We ran phonons at Γ and the response to a field (r2SCAN) on Sc3Cu2AgSe6 in P31m, #157 (temperature: 900, bands: hse06, carriers: electrons, doping: 19) and found that its low-frequency dielectric constant used as input to AMSET is 21.0 and its effective energy of the polar optical phonons is 29 meV.
When YCdSbTe in P3m1 (temperature: 900, bands: hse06, carriers: holes, doping: 19) is calculated with phonons at Γ and the response to a field (r2SCAN), the low-frequency dielectric constant used as input to AMSET is 19.5 and the effective energy of the polar optical phonons is 22 meV.
When Sb2TeSe2 in Pnma (temperature: 600, bands: hse06, carriers: electrons, doping: 19) is calculated with phonons at Γ and the response to a field (r2SCAN+rVV10), the low-frequency dielectric constant used as input to AMSET is 107.5 and the effective energy of the polar optical phonons is 17 meV.
When Cd8Te7Se in F-43m, #216 is calculated with phonons at Γ and the response to a field (r2SCAN+rVV10), the low-frequency dielectric constant used as input to AMSET is 10.5 and the effective energy of the polar optical phonons is 21 meV.
When Cu2O3 in Fdd2, #43 (temperature: 900, bands: hse06, carriers: electrons, doping: 19) is calculated with phonons at Γ and the response to a field (r2SCAN), the low-frequency dielectric constant used as input to AMSET is 16.2 and the effective energy of the polar optical phonons is 59 meV.
We ran phonons at Γ and the response to a field (r2SCAN) on HgMg2Te3 in I-4m2, #119 (temperature: 900, bands: hse06, carriers: holes, doping: 19) and found that its low-frequency dielectric constant used as input to AMSET is 11.1 and its effective energy of the polar optical phonons is 15 meV.
We ran phonons at Γ and the response to a field (r2SCAN+rVV10) on Ag2CdSiTe3S in Cm and found that its low-frequency dielectric constant used as input to AMSET is 11.2 and its effective energy of the polar optical phonons is 19 meV.
We ran phonons at Γ and the response to a field (r2SCAN) on Te2Se in P21212, #18 (temperature: 300, bands: hse06, carriers: holes, doping: 19) and found that its low-frequency dielectric constant used as input to AMSET is 13.2 and its effective energy of the polar optical phonons is 6 meV.
We ran phonons at Γ and the response to a field (r2SCAN+rVV10) on I-WCu2Se4 (temperature: 900, bands: hse06, carriers: electrons, doping: 19) and found that its low-frequency dielectric constant used as input to AMSET is 7.6 and its effective energy of the polar optical phonons is 26 meV.
We ran phonons at Γ and the response to a field (r2SCAN+rVV10) on CeBa2S4 in Pbam, #55 and found that its low-frequency dielectric constant used as input to AMSET is 13.1 and its effective energy of the polar optical phonons is 31 meV.
When emplectite (CuBiS2) (temperature: 600, bands: hse06, carriers: electrons, doping: 19) is calculated with phonons at Γ and the response to a field (r2SCAN+rVV10), the low-frequency dielectric constant used as input to AMSET is 24.0 and the effective energy of the polar optical phonons is 23 meV.
We ran phonons at Γ and the response to a field (r2SCAN) on HgAg2SiTe4 in Pc, #7 (temperature: 600, bands: hse06, carriers: electrons, doping: 19) and found that its low-frequency dielectric constant used as input to AMSET is 14.3 and its effective energy of the polar optical phonons is 10 meV.
When AgP2 in P21/c, #14 (temperature: 600, bands: hse06, carriers: holes, doping: 19) is calculated with phonons at Γ and the response to a field (r2SCAN), the low-frequency dielectric constant used as input to AMSET is 13.5 and the effective energy of the polar optical phonons is 16 meV.
When Cu2SiTe2Se in Cmc21, #36 is calculated with phonons at Γ and the response to a field (r2SCAN), the low-frequency dielectric constant used as input to AMSET is 14.4 and the effective energy of the polar optical phonons is 31 meV.
We ran phonons at Γ and the response to a field (r2SCAN+rVV10) on Bi2Ba4Te in I-42d, #122 (temperature: 900, bands: hse06, carriers: electrons, doping: 19) and found that its low-frequency dielectric constant used as input to AMSET is 18.7 and its effective energy of the polar optical phonons is 14 meV.
We ran phonons at Γ and the response to a field (r2SCAN+rVV10) on NbAu3Te4 in P-43m, #215 (temperature: 900, bands: hse06, carriers: electrons, doping: 19) and found that its low-frequency dielectric constant used as input to AMSET is 11.1 and its effective energy of the polar optical phonons is 11 meV.
When full-Heusler TiFe2Si (temperature: 900, bands: hse06, carriers: holes, doping: 19) is calculated with phonons at Γ and the response to a field (r2SCAN), the low-frequency dielectric constant used as input to AMSET is 49.1 and the effective energy of the polar optical phonons is 55 meV.
When Sn3CsSb3 in Pnma, #62 (temperature: 900, bands: hse06, carriers: electrons, doping: 19) is calculated with phonons at Γ and the response to a field (r2SCAN), the low-frequency dielectric constant used as input to AMSET is 14.9 and the effective energy of the polar optical phonons is 9 meV.
When ZnSiSb2 in I-42d, #122 (temperature: 600, bands: hse06, carriers: electrons, doping: 19) is calculated with phonons at Γ and the response to a field (r2SCAN), the low-frequency dielectric constant used as input to AMSET is 15.2 and the effective energy of the polar optical phonons is 26 meV.
When BePo in P63mc, #186 (temperature: 900, bands: hse06, carriers: electrons, doping: 19) is calculated with phonons at Γ and the response to a field (r2SCAN), the low-frequency dielectric constant used as input to AMSET is 9.5 and the effective energy of the polar optical phonons is 57 meV.
We ran phonons at Γ and the response to a field (r2SCAN+rVV10) on Sb2Te3 in Pnma, #62 (temperature: 600, bands: hse06, carriers: electrons, doping: 19) and found that its low-frequency dielectric constant used as input to AMSET is 64.1 and its effective energy of the polar optical phonons is 14 meV.
We ran phonons at Γ and the response to a field (r2SCAN+rVV10) on ZnCd2AsI3 in Pm, #6 and found that its low-frequency dielectric constant used as input to AMSET is 9.0 and its effective energy of the polar optical phonons is 13 meV.
We ran phonons at Γ and the response to a field (r2SCAN) on Mo3LaO6 in P-1, #2 (temperature: 900, bands: hse06, carriers: electrons, doping: 19) and found that its low-frequency dielectric constant used as input to AMSET is 16.5 and its effective energy of the polar optical phonons is 44 meV.
We ran phonons at Γ and the response to a field (r2SCAN+U) on AgCu3O2 in R-3m (temperature: 600, bands: hse06, carriers: electrons, doping: 19) and found that its low-frequency dielectric constant used as input to AMSET is 8.4 and its effective energy of the polar optical phonons is 24 meV.